Simulation summary

We ran HSE06 on r²SCAN geometries on a Zn atom (bonded to 5 O; 3.84 Å from the defect) at an O vacancy (charge +2; the missing O was bonded to 2 In, 1 Ga and 1 Zn; nearest metals Zn at 1.9 Å, Ga at 2.0 Å, In at 2.3 Å, In at 3.1 Å and In at 3.6 Å) in amorphous InGaZnO₄ with a low mass density of 5.24 g cm⁻³ (remark: such values missed their lab check; a learned potential made the glass; includes a lasting rearrangement of the glass) and found that its QCC C_Q for Zn-67 is 8.1 MHz.